First-principles data

Task: estimate the LC-ωPBE-D3(BJ)/SMD//B3LYP-D4 result for the aqueous cleavage of the Si-Cl bond of Si(OSiH3)3-Cl (a cluster model of SiO2 with leftover Cl) by F⁻ (3 additional explicit water molecules, 1 M etchant, associative mechanism) (remark: this method missed its lab check; the change with temperature is unreliable; rough, as its top isn't a saddle).
Answer: log10 of the Eyring rate per bond in s⁻¹ (80 °C, 1 mol/L of etchant) 3.8

Q: What does ωB97M-V/C-PCM//B3LYP-D4 give for the aqueous oxidation of the Si-Si bond of SiF-Si at a corner of a ten-atom cage cut from silicon and capped with H, as on a (111) face (a cluster model of silicon) by peracetic acid (3 further explicit waters, etchant at 1 mol/L, multistep oxidation) (remark: this method missed its lab check; the change with temperature is unreliable)?
A: The log10 of the Eyring rate per bond in s⁻¹ (80 °C, 1 mol/L of etchant) is -4.6.

Q: What does r²SCAN-D4/SMD//B3LYP-D4 give for the aqueous cleavage of the Si-H bond of Si(AsH2)(SiH3)(OH)-H (a cluster model of silicon with arsenic) by OH⁻ (3 additional explicit water molecules, 1 M etchant, associative mechanism) (remark: this method missed its lab check; the change with temperature is unreliable)?
A: The log10 of the Eyring rate per bond in s⁻¹ (80 °C, 1 mol/L of etchant) is 4.3.

Task: estimate the r²SCAN-D4/SMD//B3LYP-D4 result for aqueous Hf–N bond cleavage by HF and H3O⁺ in the Hf(OH)3-NHHf(OH)3 cluster model of an oxidized hafnium nitride surface (3 additional explicit water molecules, 1 M preassociated etchant, incoming ligand binds to the metal first) (remark: this method missed its lab check; the change with temperature is unreliable; rough, as its top isn't a saddle; the metal has fewer neighbors than in many solids, so may react far more easily than its film; the metal may hold too few waters; ωB97M-V's barriers on metals are below measured ones; forms with a further bridge, which can be much lower, were left out).
Answer: log10 of the Eyring rate per bond in s⁻¹ (80 °C, 1 mol/L of preassociated etchant) 3.7